SiMeCl3 adsorbed on bare monoclinic HfO2(-111), coverage 0.76 per nm², reacted: split into SiCH3Cl2 (on Hf and O) and Cl (on Hf), 1 Si-Cl bond opened
functional: RPBE-D3//r²SCAN+rVV10
remark: not checked against measurements; other products may be lower
ΔE_ads, reactive, from the gas phase (exothermic < 0): -2.18 eV

ZrO2:Ti (Pca2₁, Ti on 12.5% of cation sites), -2% biaxially strained (001) film, disorder represented by a single Zr28Ti4O64 SQS, concerted polarization flip, polar and spacer layers exchanging roles
functional: r²SCAN+rVV10
remark: this method missed its lab check; real films switch at far lower fields
intrinsic coercive field for forward switching, from the steepest slope of the energy path: 11.3 MV/cm
intrinsic coercive field from max. dE/dP along the path, backward switching: 10.9 MV/cm